Calculated properties

* orthorhombic TiMo(010) [Pmmn], slab thickness = 7.9 Å: HSE06 hybrid DFT calculated bandgap energy 0.00 eV
* monoclinic Mn3Co2(001) [C2/c], slab thickness = 5.8 Å: optPBE-vdW (remark: doubtful) calculated bandgap energy 0.00 eV
* MgYPd [P-62m], (10-10) surface, 19.2 Å film: HSE06 hybrid DFT calculated bandgap energy 0.00 eV
* Hg2GeSiP4 [I-4]: HSE06 hybrid DFT calculated bandgap energy 1.56 eV
* tetragonal Hf4C3N [P4/mmm]: SOGGA calculated bandgap energy 0.00 eV
* monoclinic Pb2Sn2SeTe3 [Cm]: LDA (VWN) (remark: doubtful: the gap is so narrow that the bands may be crossed or inverted) calculated bandgap energy 0.13 eV
* V2Ga, (110) thin film, thickness ~11 Å, Al replacing the outermost Ga atoms: DFT-LDA calculated bandgap energy 0.00 eV
* tetragonal Tl2HgSnTe4(100) [I-42m], slab thickness = 12.6 Å: HSE06 hybrid DFT calculated bandgap energy 1.21 eV